Simulation summary

1. distorted cubic TaN(100) without adsorbates, C atom (bonded to 3 H and Si; one of 3 alike) of intact adsorbed SiMe3(OMe), adsorbate coverage of 0.65 per nm²: RPBE ΔSCF on r²SCAN+rVV10 geometries (remark: its lab check passed, but had no case like this; the thin slab distorts; the surface is metastable, as it has a lower form; the slab is probably too thin, so it may be 0.4 eV off; at best metastable, as a reacted form is lower; a charge-transfer final state, so the main line may lie higher) C 1s core-level binding energy (CLBE, Fermi-level reference, aligned to one measured peak) 285.98 eV
2. reaction Ru(C2H5)Cp(CO)2* + O* → Ru(cyclo[CCHCHCHCH])(C2H5)(CO)2* + OH* on Ru(10-15) precovered with 5.9 O per nm², simulation cell of 1.69 nm² in the surface plane: optB88-vdW//rev-vdW-DF2 (remark: the same calculation in rev-vdW-DF2 missed its lab check on clean surfaces' barriers; the layer rearranges into a higher form than its reference, and a lower one may exist; the barrier may be far too high, as the path may not begin at the reactant's lowest pose; the search may have missed a lower arrangement of the layer) E$_a$ relative to separately adsorbed reactants 1.97 eV
3. interstitial O atom in the vicinity of the a-HfO$_2$/a-In$_2$O$_3$ interface, d = 3.1 Å from interface 1 into a-HfO$_2$, bonding: 3 Hf (q = 0), 3 Hf (q = -2): TASK (remark: one site in one model; a metastable level in HSE06; includes a wider rearrangement of the stack; the defect moves or rebonds away from this site; not converged with the cell's size; its depth differs with its charge; the same calculation in HSE06 missed its lab check) (0/-1) charge transition level above the a-In$_2$O$_3$ VBM 1.43 eV
4. monoclinic HfO2(001) on amorphous SiO2, Hf atom (bonded to 7 O at 2.00 to 2.80 Å; 4.0 Å from the defect's centre; 1.5 Å into the monoclinic HfO2 from the interface) at an O vacancy with added N (charge +3; 0.6 Å into the amorphous SiO2 from the interface) in a stack: HSE06 hybrid DFT (remark: one small model of the interface; includes a wider rearrangement of the stack; atoms move off their sites; the atoms were relaxed in a higher electronic state) ground-state IAO charge of Hf 1.58 e